{"formula": "bare amorphous InGaZnO4", "case": "surface Zn atom (bonded to 3 O, and to O of the adsorbate; 1.6 Å below the adsorbate-free surface's top heavy atom) beside intact adsorbed Si(OEt)4, coverage 0.86 per nm²", "xc": "PBEsol ΔSCF on r²SCAN+rVV10 geometries", "remark": "its lab check passed, but had no case like this; one small patch, and a learned potential made the glass; its calibration, in a metal, may not carry over; at best metastable, as a reacted form is lower", "Zn 2p3/2 binding energy (referenced to the vacuum level of the adsorbate-free surface, calibrated to one measured line) [eV]": 1027.18}
{"formula": "bare wurtzite ZnO(10-10) surface", "case": "surface Zn atom (bonded to 4 O; 0.8 Å below the surface's top heavy atom; one of 8 alike)", "xc": "HSE06 ΔSCF on r²SCAN+rVV10 geometries", "remark": "its calibration, in a metal, may not carry over", "Zn 2p3/2 BE (vs. E_vac, one-point calibration to experiment) [eV]": 1025.80}